First-principles data

Crystal	Symmetry	Theory	Remark	ΔEf [eV per atom]
Co2 Rh1	P-6m2	PBE	-	0.05
Ge2 O6 Sn1 Ti1	P4/mmm	PBEsol	-	-1.56
Cs1 Ge2 Li1	Imm2	PET-MAD-S 1.6 (machine-learned potential)	doubtful: it relaxed to a cell whose proportions differ from the given one's by over 8%	0.09
Y2In3BN6	Cm	LDA	doubtful: it includes the strain energy of another functional's geometry	-0.64
TiPtSe4	P-3m1	PBE+D3(BJ)	-	-0.73
Cd1 P1 Pt2 Y1	P4/nmm	PET-MAD-S 1.6 (machine-learned potential)	doubtful: it relaxed to a cell whose proportions differ from the given one's by over 8%	-0.72
S3 Sn2 Te1	P3m1	PBE	doubtful: it includes the strain energy of another functional's geometry	-0.23
Si8 Ta1 W3	Pmmm	PBE	-	-0.36